Calculated properties

When interstitial S in PtAl2 in Fm-3m (S takes a site of Pt and pushes that atom out, under 1 bar of S2, if no compound forms) is calculated with DFT-r2SCAN (remark: not checked against measurements; the lowest interstitial has a host atom off its site, which may take a high barrier to reach; in the undisturbed crystal it would dissolve less, bind to vacancies much more strongly and perhaps move faster; beyond the dilute limit, so only a formal value), the log₁₀ solubility of S (S/host atomic ratio) at 100 °C is 6.2, the log₁₀ solubility of S (S/host atomic ratio) at 400 °C is 1.7 and the log₁₀ solubility of S (S/host atomic ratio) at 800 °C is -0.4.

When a S interstitial (S_i) in tetragonal ruthenium dioxide in P42/mnm (p(H2S) = p(H2) = 1 bar, assuming no compound formation) is calculated with r2SCAN+rVV10 on rescaled r2SCAN geometries (remark: not checked against measurements; run without spin, though r2SCAN would give the crystal moments), the log₁₀ solubility of S (S/host atomic ratio) at 100 °C is -51.5, the log₁₀ solubility of S (S/host atomic ratio) at 400 °C is -30.0 and the log₁₀ solubility of S (S/host atomic ratio) at 800 °C is -20.0.